| compound | space group | system | functional | theoretical VBM–CBM gap [eV] |
|---|---|---|---|---|
| HfZrSi4C6 | Cm | -1% biaxial strain in the (001) plane | DFT-HSE06 | 1.2 |